DFT results

Crystal, Symmetry, Functional, Remark, Incompressibility [GPa]
Rb2MgClBr3, "Immm, orthorhombic", DFT-PBEsol, -, 20
CuAlSSe, "Cc, monoclinic", DFT-PBEsol, -, 82
ZrFeNiSi2, I-4m2, DFT (r2SCAN), -, 193
Hf3NbC2Si2, "P3m1, trigonal", PET-OMat-S (machine-learned potential), -, 170
SrZnGe, "P-6m2, hexagonal", PET-OMat-S (machine-learned potential), -, 43
ordered Hf1.5Zr0.5Pt2GaBi, "C2, monoclinic", PET-OMAD-S (machine-learned potential), -, 138
ThPbBr6, P-31c, MACE-MPA-0 (machine-learned potential), -, 13
In3As2P, Cmc21, DFT (r2SCAN), -, 61
Hf3Ru2Ga, "P4/mmm, tetragonal", PET-OMAD-S (machine-learned potential), -, 162
Sb2TeSeBr2, "Pm, monoclinic", r²SCAN+D3(BJ), -, 23
VRh2, "Pnma, orthorhombic", PET-OMat-S (machine-learned potential), -, 228
Mg2Fe3P, "R-3m, rhombohedral", PET-OMat-S (machine-learned potential), not the ground state, 97
Ag2AlF5, "Immm, orthorhombic", DFT-PBEsol, -, 73
Co4CuSe8, F-43m, MACE-MPA-0 (machine-learned potential), -, 61
Zr2NbCN2, "P-3m1, trigonal", PET-OMat-S (machine-learned potential), -, 247
CrPdAu2, P4/mmm, hybrid DFT (HSE06), -, 136